intermetallic Ba$_{6}$Ir$_{2}$In in Immm, no. 71
functional: DFT-r2SCAN
average Bader charge of Ba: 0.89 e
average Bader charge of Ir: -1.68 e
average Bader charge of In: -1.78 e

Al2 Ga1 Ge2 Ir1 Sc3 in Amm2, no. 38
functional: DFT-r2SCAN
average Bader charge of Sc: 1.54 e
average Bader charge of Ir: -3.63 e
average Bader charge of Ga: -0.04 e
average Bader charge of Al: 1.69 e
average Bader charge of Ge: -2.16 e

intermetallic WIrPt in Imm2, no. 44
functional: DFT-r2SCAN
average Bader charge of W: 1.16 e
average Bader charge of Ir: -0.55 e
average Bader charge of Pt: -0.61 e

rubidium tungstate (Rb$_{2}$WO$_{4}$) in C2/m, no. 12
functional: DFT-r2SCAN
average Bader charge of Rb: 0.88 e
average Bader charge of W: 2.87 e
average Bader charge of O: -1.16 e